DFT results

RbSnI$_{3}$ (rubidium tin triiodide) (space group #221)
functional: RPBE
energy of formation: -1.06 eV per atom

SrPbZrNbO6 (space group I-4)
functional: MACE-MPA-0 (machine-learned potential)
energy of formation: -2.74 eV per atom

Rb$_{2}$Sn$_{2}$O$_{5}$ (space group #123)
functional: optB88-vdW
energy of formation: -1.63 eV per atom

SnHfSi2S8 (space group Pmmm)
functional: PBE
energy of formation: -0.48 eV per atom

La$_{2}$TiMnS$_{6}$ (space group #225)
functional: PBEsol
energy of formation: -1.46 eV per atom

WReS$_{2}$Te$_{2}$ (space group #6)
functional: PBE+D3(BJ)
energy of formation: -0.32 eV per atom

ordered NbWS$_{2}$Te$_{1.5}$Se$_{0.5}$, ultrathin sheet
functional: MACE-MPA-0 (machine-learned potential)
energy of formation: -0.63 eV per atom

KNiGa3O6 (space group P-1)
functional: PBE+U
energy of formation: -1.98 eV per atom

Hg$_{2}$AsI (space group #156)
functional: SevenNet-0 (machine-learned potential)
energy of formation: -0.02 eV per atom

Zr$_{4}$Nb$_{2}$CN$_{5}$ (space group #164)
functional: LDA
remark: doubtful: it includes the strain energy of another functional's geometry
energy of formation: -1.69 eV per atom

Pb2SSe (space group R3m)
functional: LDA
energy of formation: -0.32 eV per atom

NbSiO$_{4}$ (space group #109)
functional: PBEsol
energy of formation: -2.59 eV per atom